Simulation summary

Calculations on interstitial H in amorphous In-Ga-Sn-Zn oxide (In:Ga:Sn:Zn = 2:1:1:2) (average over sites) with r2SCAN (remark: a learned potential made the glass; not checked against measurements; in r2SCAN it would probably ionise first at some sites) yield a ΔE‡ of the lowest-barrier H hop among metals, defect charge -1 of 0.95 eV.